Calculated properties

Calculations on Ge₂Bi₂S₅ [P3̄m1, #164] with LDA yield a lowest optical phonon at the zone centre (negative if imaginary) of -63.44 cm⁻¹.
With GGA-PBEsol, we obtain for AlZnAgSc (110) [F4̄3m, #216] (6.8 Å thick film) a density of states within about 0.2 eV of the Fermi level of 0.638 states/eV per atom.
Calculations on CrGeO₄ (100) [I4₁md, #109] (9.3 Å thick film) with GGA-PBEsol yield a density of states within about 0.2 eV of the Fermi level of 0.406 states/eV per atom, a spin polarisation near the Fermi level of 100 % and a largest spin moment on one atom of 2.031 μB.
Calculations on a slab model of the (101̄0) surface of CoTiGe (thickness ≈ 10 Å, indices referred to the ordered cell, Ni substituted for the outermost Co) with GGA-PBEsol yield a density of states within about 0.2 eV of the Fermi level of 1.031 states/eV per atom.
Calculations on GaCo₃Fe₂ (101̄0) [P3̄m1, #164] (10.3 Å thick film) with HSE yield a net moment of 1.86 μB/atom.
With MS0, we obtain for the (11-20) surface of BaAgSi [P63/mmc] (4.4 Å film) (remark: doubtful: it includes the strain energy of another functional's geometry) a surface energy of 0.72 J/m2.
With r²SCAN, we obtain for a neutral Al vacancy in Zn7Al [C2/m] (32-atom cell, Al-rich) (remark: doubtful) a defect formation energy of 0.15 eV.
Calculations on copper(II) tetracyanidoborate [C2/m, #12] with r2SCAN+D3(BJ) yield a largest spin moment on one atom of 0.751 μB.
Calculations on Ti3Se3S2Te [Cm] with HSE06+D3(BJ) (remark: doubtful: it includes the strain energy of another functional's geometry) yield an energy of mixing from Ti3S5Te and Ti3Se5Te in the P31m structure of -3.824 meV/atom.
With HSE, we obtain for the point defect Cu_Sn in SnPb₃S₄ [Pm, #6] (1-in-4 replacement) (remark: doubtful: it includes the strain energy of another functional's geometry) a substitution energy of 0.75 eV.
With r²SCAN, we obtain for a slab model of the (001) surface of W₆V₅Ta (parent-cubic {110} orientation, thickness of about 13 Å, with replacement of the outermost vanadium by niobium) a density of states within about 0.2 eV of the Fermi level of 0.729 states/eV per atom.
Calculations on the point defect Bi_Cu in CuPt₇ [Fm3̄m, #225] (1-in-4 replacement) with r2SCAN+rVV10+SOC (remark: doubtful: it includes the strain energy of another functional's geometry) yield a substitution energy of 0.79 eV.